Calculated properties

HSE06 on r2SCAN geometries run on amorphous InGaZnO4 (cooled at 270 K/ps), In atom (bonded to 6 O; 3.83 Å from the defect) at an O vacancy (charge 0; the missing O was bonded to 1 In and 2 Ga; nearest metals Ga at 1.7 Å, In at 2.0 Å, Ga at 2.1 Å, Ga at 3.0 Å and Zn at 3.3 Å) (remark: such values missed their lab check, which had only other elements; a learned potential made the glass) finished: quadrupole coupling C_Q of ¹¹⁵In = -243 MHz